Compound; Functional; Remark; Result
Rh(211): cyclo[C(CH₃)CH₂CH₂CH₂CH₂]* → cyclo[C(CH₃)CH₂CH₂CH₂CH]* + H*; harmonic transition-state theory on optB88-vdW//rev-vdW-DF2; the same calculation in rev-vdW-DF2 missed its lab check on barriers; "log10 of the forward rate constant in s⁻¹ (200 °C) 13.0; log10 of the forward rate constant in s⁻¹ (300 °C) 13.1; log10 of the forward rate constant in s⁻¹ (400 °C) 13.1; log10 of the backward rate constant in s⁻¹ (300 °C, per site at unit coverages) 6.5"
HCOOH* dissociation to HCOO* + H* at the (211) surface of iridium; harmonic transition-state theory on r2SCAN+rVV10//rev-vdW-DF2; the same calculation in rev-vdW-DF2 missed its lab check on barriers; "log10 of the forward rate constant in s⁻¹ (200 °C) 11.2; log10 of the forward rate constant in s⁻¹ (300 °C) 11.4; log10 of the forward rate constant in s⁻¹ (400 °C) 11.7; log10 of the backward rate constant in s⁻¹ (300 °C, per site at unit coverages) -0.7; log10 of the reaction probability per collision from the gas (300 °C) 0.0"
the reaction NH2NH* → NH2N* + H* on Mo(111); harmonic transition-state theory on rev-vdW-DF2; this method missed its lab check on barriers; "log10 of the forward rate constant in s⁻¹ (200 °C) 3.7; log10 of the forward rate constant in s⁻¹ (300 °C) 5.4; log10 of the forward rate constant in s⁻¹ (400 °C) 6.5; log10 of the backward rate constant in s⁻¹ (300 °C, per site at unit coverages) 1.2"
the reaction SiCl2OCH(CH3)2* → CH3CH(CH3)O* + SiCl2* on Si-terminated C49-TiSi2(021) (axes a < c < b); harmonic transition-state theory on r2SCAN+rVV10//rev-vdW-DF2; the same calculation in rev-vdW-DF2 missed its lab check on barriers; "log10 of the forward rate constant in s⁻¹ (200 °C) 6.3; log10 of the forward rate constant in s⁻¹ (300 °C) 7.6; log10 of the forward rate constant in s⁻¹ (400 °C) 8.5; log10 of the backward rate constant in s⁻¹ (300 °C, per site at unit coverages) 3.0"